Computed values

formula, symmetry, case, theory, volume [Å³/atom]
Ta3VC2Si2, "Pm, monoclinic", -, optB88-vdW, 13.4
Li2HgSnSeTe3, "Cm, monoclinic", uniaxial strain ε = +2.4% along [010], DFT-PBEsol, 30.3
ZrRh2Au, "P4/mmm, tetragonal", -, vdW-DF-cx, 15.7
ScNi2Zn, "Immm, orthorhombic", -, HISS, 13.5
LiSrCuF6, P312, +2.25% uniaxial strain along [1-100], mBEEF, 13.4
HfTe2, P63mc, at 1.5 GPa, r2SCAN+D3(BJ), 29.8
hexagonal Ni3In, -, uniaxial strain ε = -0.8% along [1-100], PET-OMat-S (machine-learned potential), 13.0
CaAg4Au, R3m, -, DFT-PBEsol, 19.2